Calculated properties

CdCaSiSe₄ (Ama2, orthorhombic) by HSE -> calculated direct band gap 2.80 eV, calculated band gap in the presence of spin-orbit coupling 2.76 eV
TlPd2Se3 (P-3m1) by HSE -> calculated direct band gap 0.43 eV, calculated band gap in the presence of spin-orbit coupling 0.07 eV